Computed values

r2SCAN+rVV10 gives Cs2SiSeS2 in C2/m a valence-band separation Ev1 − Ev2 of 0.03 eV.
r2SCAN+rVV10 predicts that the lead lutetium telluride PbLu2Te4 in P2/m has a valence-band separation Ev1 − Ev2 of 0.00 eV.
DFT-r2SCAN predicts that BaZrO3 in R-3 has a valence-band separation Ev1 − Ev2 of 0.05 eV.
DFT-r2SCAN predicts that Ce(IO3)2F2 in Pna21 has a valence-band separation Ev1 − Ev2 of 0.00 eV.
r2SCAN+rVV10 gives K2TeS4 in C2/m a valence-band separation Ev1 − Ev2 of 0.35 eV.
DFT-r2SCAN predicts that CsBC2F8 in P21/m has a valence-band separation Ev1 − Ev2 of 0.00 eV.
r2SCAN+rVV10 predicts that C12H14Br2N2PdS in P-1 has a valence-band separation Ev1 − Ev2 of 0.01 eV.
r2SCAN+rVV10 predicts that C11H8Br3O7Re in P-1 has a valence-band separation Ev1 − Ev2 of 0.06 eV.
r2SCAN+rVV10 predicts that Rb3HPo in Pm-3m has a valence-band separation Ev1 − Ev2 of 0.00 eV.
DFT-r2SCAN predicts that the cesium lithium yttrium fluoride Cs2LiYF6 in Fm-3m has a valence-band separation Ev1 − Ev2 of 0.00 eV.
DFT-r2SCAN gives the cesium sodium scandium hydride Cs2NaScH6 in Fm-3m a valence-band separation Ev1 − Ev2 of 0.00 eV.
DFT-r2SCAN predicts that the thallium protactinium fluoride Tl3PaF8 in Pm-3m has a valence-band separation Ev1 − Ev2 of 0.00 eV.
r2SCAN+rVV10 predicts that BSeS in P-1 has a valence-band separation Ev1 − Ev2 of 0.74 eV.
r2SCAN+rVV10 predicts that MgNa4Si2Te6 in C2 has a valence-band separation Ev1 − Ev2 of 0.01 eV.
r2SCAN+rVV10 predicts that the potassium scandium zirconium selenide K3Sc3ZrSe8 in R-3m has a valence-band separation Ev1 − Ev2 of 0.00 eV.
DFT-r2SCAN gives InAsO3 in R3m a valence-band separation Ev1 − Ev2 of 0.35 eV.